Compound & Case & Method & Remark & NQCC C_Q for Ga-71 [MHz] \\
\hline
a-InGaZnO₄ model prepared by cooling at 270 K/ps & Ga atom (bonded to 4 O at 1.80 to 1.89 Å) (the lower in coupling of 2 such), defect-free quenched configuration #8 & r2SCAN with semicore states & such values missed their lab check; a learned potential made the glass & -21.3 \\